Calculated properties

crystal; space group; system; theory; result
Al2InGaN4; Amm2; -; HSE12s+SOC; lowest optical phonon at the zone centre (negative if imaginary) 120.1 cm⁻¹
B2NiY; Amm2, #38; external pressure of 6 GPa; HSE06; lowest optical phonon at the zone centre (negative if imaginary) 150.8 cm⁻¹
CCr3; Immm, #71; -; r2SCAN; lowest optical phonon at the zone centre (negative if imaginary) 184.5 cm⁻¹
BaSn2O3; C2/c; -; PBEsol; "lowest optical phonon at the zone centre (negative if imaginary) 40.77 cm⁻¹; mean electronic relative permittivity 6.204; long-wavelength refractive index (mean over directions) 2.491"
Ti4GaAlN2; P-6m2; -; PET-MAD-S 1.6 (machine-learned potential); lowest optical phonon at the zone centre (negative if imaginary) 108.7 cm⁻¹
NbP2Ti; P-3m1, #164; -; PBEsol; "lowest optical phonon at the zone centre (negative if imaginary) 214.4 cm⁻¹; resistivity from phonons at 300 K (in the basal plane) 28.29 μΩ cm; resistivity from phonons at 300 K (along c) 26.69 μΩ cm; electron-phonon coupling constant λ 0.365; electrons' mean free path at 300 K 4.609 nm"
FH4N; P-43m, #215; under +4.5% shear between [110] and [001]; r2SCAN; lowest optical phonon at the zone centre (negative if imaginary) 218.0 cm⁻¹
α-CTa2; P-3m1, #164; -; LDA; lowest optical phonon at the zone centre (negative if imaginary) 132.1 cm⁻¹
Fe6ZnGe; P4/mmm; -; PBEsol; lowest optical phonon at the zone centre (negative if imaginary) 157.1 cm⁻¹
BaO4PtRb2; I-4m2, #119; -; MACE-MPA-0 (machine-learned potential); lowest optical phonon at the zone centre (negative if imaginary) -34.66 cm⁻¹
Hg2SeTe; P3m1, #156; at the lattice parameters of Cd2SeTe; PBEsol; lowest optical phonon at the zone centre (negative if imaginary) 14.90 cm⁻¹
AuSbSn2; R3m, #160; -; PET-OMAD-S (machine-learned potential); lowest optical phonon at the zone centre (negative if imaginary) 68.41 cm⁻¹
HfSnSe4; C2/m; on the lattice of HfSnS4; r2SCAN+D3(BJ); lowest optical phonon at the zone centre (negative if imaginary) 43.84 cm⁻¹
InLiSSe; I212121, #24; -3% [100] uniaxial strain; r2SCAN; "lowest optical phonon at the zone centre (negative if imaginary) 75.26 cm⁻¹; mean electronic relative permittivity 5.055; long-wavelength refractive index (mean over directions) 2.248"
Cr2Ir; Cmcm, #63; under +3.38% shear between [100] and [010]; PET-OMat-S (machine-learned potential); lowest optical phonon at the zone centre (negative if imaginary) 97.47 cm⁻¹
AgAsNa2S4; I-4, #82; -; r2SCAN; "lowest optical phonon at the zone centre (negative if imaginary) 31.70 cm⁻¹; mean electronic relative permittivity 4.918; long-wavelength refractive index (mean over directions) 2.218"
FLiO3S; C2/m, #12; +0.75% equibiaxial strain in (001); rVV10; lowest optical phonon at the zone centre (negative if imaginary) 17.15 cm⁻¹
GaAl2B2Sb5; R3m; -1.5% uniaxial strain along [0001], other dimensions held; r2SCAN; lowest optical phonon at the zone centre (negative if imaginary) 38.78 cm⁻¹
chalcopyrite ZnGeP2; I-42d; +1% biaxial strain in the (110) plane; HSEsol+SOC; lowest optical phonon at the zone centre (negative if imaginary) 101.1 cm⁻¹
AsB6P2Sb3; P3m1, #156; -1.6% equibiaxial strain in (10-10); r2SCAN; lowest optical phonon at the zone centre (negative if imaginary) 65.72 cm⁻¹
AgCd2Sc; Fm-3m, #225; -; HSEsol; lowest optical phonon at the zone centre (negative if imaginary) 111.1 cm⁻¹
Al2GaIn2Sb5; I-4m2, #119; -; r2SCAN; lowest optical phonon at the zone centre (negative if imaginary) 38.86 cm⁻¹
Ge4SiSn3; Amm2, #38; +1% equibiaxial strain in (100); GFN1-xTB (tight binding); lowest optical phonon at the zone centre (negative if imaginary) 35.05 cm⁻¹
MgS4V2; C2/m, #12; at the lattice parameters of MgV2Se4; r2SCAN; lowest optical phonon at the zone centre (negative if imaginary) 132.1 cm⁻¹